DFT results

DFT (r2SCAN) gives neutral iridium on the gallium site (site 1 of 2) in tetragonal FeIr₄ZnGa₂ (space group P4/mmm) (32 atoms/cell) a mean outward NN displacement Δr around the defect of 0.049 Å and a maximum atomic displacement in the host lattice of 0.107 Å.
GAM gives a selenium atom occupying a phosphorus lattice site (site 2 of 5) in monoclinic In₄Ga₂P₅As (space group Cm) (1-in-15 replacement) (remark: doubtful) an energy of substitution of 0.34 eV.
DFT (r2SCAN) predicts that the hexagonal AlTiSiN (10-10) surface (space group P6₃mc) (9.8 Å thick) (remark: doubtful: a label or description may not fit the structure that was computed) has a work function Φ of 3.79 eV.
DFT (r2SCAN) predicts that Pb substituting for In (site 2 of 5) in In5AlAs4Sb2 (space group P3m1) (1 in 15) has a length of lattice vector a of 4.387 Å, a cell parameter along the c axis of 21.63 Å, an avg. dopant–NN distance (4 neighbors) of 2.798 Å and a volume change per atom of 1.148 %.